Computed values

## film of Tc<sub>3</sub>Ba on a-Al<sub>2</sub>O<sub>3</sub>
r2SCAN results
remark: a learned potential made the glass; this method failed a lab check: effective work function on HfO₂
effective work function of the metal on the dielectric: 3.218 eV